| Compound | System | Functional | Remark | Result |
|---|---|---|---|---|
| a bilayer of α-In2Se3-type In2S3 (fourfold side down) midway between AbBcA BcCaB and AbBcA CaAbC stacking | sites lettered from the bottom, anions in capitals | optB86b-vdW | not checked against measurements; rough, as the gap is nearly or fully closed; a layer's own planes slip at some shifts, so it may keep its form only by symmetry; sensitive to the choice of valence shells | energy relative to AbBcA BcCaB stacking 23.46 meV per unit cell; interlayer spacing d (between the facing atomic planes) 3.058 Å |
| bilayer of α-In2Se3 (fourfold side down) in AbBcA CaAbC stacking | anion positions in capital letters, lowest atomic plane first | DFT (LDA) | not checked against measurements; rough, as the gap is nearly or fully closed; a layer's own planes slip at some shifts, so it may keep its form only by symmetry | energy relative to AbBcA BcCaB stacking 13.58 meV per unit cell; interlayer spacing d (between the facing atomic planes) 2.919 Å; ΔV (top vacuum − bottom vacuum) -2073.7 mV; wavenumber of the rigid-layer shear mode 11.9 cm^-1; rigid-layer compressional mode frequency 23.6 cm^-1 |